First-principles data

A tantalum-on-gold substitution in A15 AuV₃ (1-in-8 replacement) was studied in PET-MAD-S 1.6 (machine-learned potential), where its substitution energy E_sub equals 0.16 eV.